DFT (PBE) run on Ca₂ScVO₆ (P2₁/c) finished: cell volume per atom = 11.9 Å³/atom
DFT (PBEsol) run on TaNbSi₂ (R3̄m), pressure: 5 GPa finished: cell volume per atom = 16.1 Å³/atom
PET-OMat-S (machine-learned potential) run on NbVO₄ (I4₁md), -1.5% uniaxial deformation along [001] finished: cell volume per atom = 11.6 Å³/atom
r2SCAN meta-GGA run on Sr2HfNbO6 (P4/mmm) finished: cell volume per atom = 13.6 Å³/atom
vdW-DF2 run on Mg₂NiCd₂Zn (F222) finished: cell volume per atom = 19.3 Å³/atom
EAM (force field) run on TiAgAl (P3m1) finished: cell volume per atom = 17.4 Å³/atom
DFT (PBE) run on Ti₂NbMoC₄ (R3m) finished: cell volume per atom = 10.5 Å³/atom
revPBE run on zinc-blende GaSb, (110) biaxial strain, ε = +0.8% finished: cell volume per atom = 31.0 Å³/atom